{"compound": "aminated monoclinic HfO2(001), with 3.8 bridging NH2 and 3.8 bridging OH per nm²", "system": "band of the symmetric N-H stretch of weakly hydrogen-bonded NH2 bonded to two Hf (2 modes per cell) at the reacting site after the step N-H* + HfCl4 → N-HfCl3* + HCl, 1.1 nm² cell", "method": "PBEsol", "remark": "the product may have lower forms", "mean length of the stretching bonds [Å]": 1.028}
{"compound": "an extra Ar atom in amorphous Ti35Si22N43", "system": "in one cell, at the most stable site, with nearby atoms Ti 2.83, N 2.90, N 2.91, N 3.03, Ti 3.15, N 3.21, Si 3.25, Ti 3.46 Å away", "method": "r2SCAN", "remark": "a learned potential made the glass", "Bader charge of Ar [e]": -0.07, "rough partial volume of Ar [Å³]": 9.5, "largest displacement of a host atom (one of Si) [Å]": 0.70}
{"compound": "bare ZrN(100) surface", "system": "ordered monolayer of the thiol C10H5F17S (R-SH → RS* + ½ H2, R = 1H,1H,2H,2H-perfluorodecyl), areal density 3.82 nm⁻², 2-molecule supercell", "method": "r²SCAN+rVV10 on rev-vdW-DF2 geometries", "remark": "this kind of calculation missed its lab check; such changes were mostly too negative", "change in work function on coating [eV]": 2.74}
{"compound": "2H-molybdenum disulfide", "system": "C incorporated on the S sublattice next to P incorporated on the S sublattice, 2H, expt. lattice, -1 charge state", "method": "r2SCAN", "remark": "such values missed their lab check, which had only other elements", "initial-state Mo 3d binding-energy shift from the perfect crystal (mean over 3 atoms 1.9 Å from the defect's centre) [eV]": -0.86, "initial-state S 2p binding-energy shift from the perfect crystal (mean over 6 atoms 3.4 Å from the defect's centre) [eV]": -0.48, "initial-state S 2p binding-energy shift from the perfect crystal (mean over 5 atoms 3.7 Å from the defect's centre) [eV]": -0.44}